Simulation summary

Compound & Space group & Case & Theory & Remark & Mean electron effective mass [electron masses] \\
\hline
ordered CuIn0.5Ga0.5O2 & C2/m & - & DFT-PBEsol & - & 0.47 \\
ZrSnO4 & C2 & - & DFT (LDA) & - & 0.75 \\
LaYIn2O6 & P3m1 & at 9 GPa & DFT (LDA) & - & 0.33 \\
ordered Y3In0.5Ga0.5N4 & C2/m & +1.6% uniaxial strain along [010] & DFT (LDA) & - & 0.31 \\
GeBiSbS4 & R3m & - & DFT (LDA) & doubtful: the gap is so narrow that the bands may be inverted & 0.18 \\
Pb2TiSnO6 & I4/m & - & DFT-PBE & - & 0.38 \\
BaPbZr2O6 & Amm2 & at 12 GPa & DFT-PBEsol & - & 0.58 \\
In3Al4P5As2 & Cm & - & optB88-vdW & - & 0.11 \\
NaTa3O8 & Pmmn & - & DFT-PBEsol & - & 1.05 \\
SrSnS2 & Pmm2 & - & LAK & - & 0.19 \\
KNiPS4 & P4_2/mnm & +3% biaxial strain in the (001) plane & DFT-PBEsol & - & 1.29 \\
CaTiO3 & Amm2 & - & RPBE & - & 0.84 \\
Ga4Se3S & P3m1 & +1% biaxial strain in the (0001) plane & PBE+D3 & - & 0.12 \\
HgZn5Te6 & Cm & -1% biaxial strain in the (100) plane & DFT-r2SCAN & - & 0.10 \\
Ba2ZrPbO6 & P4/mmm & - & RPBE & - & 0.19 \\
CaAl2HfO6 & P4/mmm & - & LDA (VWN) & - & 0.55 \\